Task: estimate the GGA-PBE result for the (110) face of zinc-blende aluminium antimonide (13.1 Å thick).
Answer: electron affinity (EA) 4.00 eV
In the lab, it shows an electron affinity of 3.6 eV (single crystal, (110) face, 300 K).

Q: What does rSCAN give for CdIn2SeS3 (space group P1) (remark: doubtful: it includes the strain energy of another functional's geometry)?
A: The mixing enthalpy with respect to I-4 CdIn2Se4 and I-4 CdIn2S4 is 1.718 meV per atom.

Q: What does r²SCAN give for anatase titanium(IV) oxide (space group I4_1/amd)?
A: The a-axis lattice constant is 3.786 Å and the lattice constant c is 9.591 Å.
In experiments on it, a = 3.782, c = 9.502 Å (anatase).

Task: estimate the GGA-PBEsol result for BeZn3S3Se (space group R3m).
Answer: enthalpy of formation -0.80 eV atom⁻¹

Task: estimate the rSCAN result for a free-standing 2D crystal of YCI.
Answer: work function 4.49 eV

Q: What does PBE+D3 give for the (001) face of gamma-lithium aluminium oxide (9.4 Å thick)?
A: The electron affinity (EA) is 2.56 eV.

Q: What does LDA give for the (100) face of In2AlSb3 (space group I-4m2) (4.6 Å thick) (remark: doubtful: it includes the strain energy of another functional's geometry)?
A: The surface energy σ is 0.51 J m-2.

Task: estimate the GGA-PBE result for the (001) surface of PtGa (space group P213) (5.0 Å film).
Answer: mean distance to the closest neighbouring atom 2.526 Å, film thickness t from the outermost nuclear positions 3.127 Å and smallest interatomic separation 2.504 Å